Simulation summary

With r2SCAN, we obtain for Ta$_2$Al$_3$C$_4$ [P6$_3$/mmc, No. 194] (+2% biaxial strain in the (11-20) plane, other dimensions held) (remark: doubtful) an energy relative to the unstrained cell of 13.88 meV/atom.

Calculations on ZrSi$_2$CGe$_2$ [P3m1, No. 156] with AM05 yield a volume of 16.2 Å³/atom.

With r2SCAN+D3(BJ), we obtain for ZnGeCl$_6$ [R$\bar{3}$, No. 148] (on the lattice of ZnSnCl6) a mean electron mass of 0.61 m_e.

With PBE, we obtain for ordered HgTe$_{0.5}$S$_{0.5}$ [R$\bar{3}$m, No. 166] (remark: doubtful) a mean Fermi velocity of 7.473 10⁵ m/s.